Simulation summary

When GaTlRb₂Br₄ (space group P2/m) is calculated with r2SCAN+rVV10, the me* (DOS) is 0.50 m0, the effective density of states for electrons at T = 300 K is 8.8e+18 per cm³, the energy separation to the next conduction band is 0.73 eV, the hole mass is 5.0 m0, the m*_DOS,h is 11 m0 and the NV (300 K) is 8.9e+20 per cm³.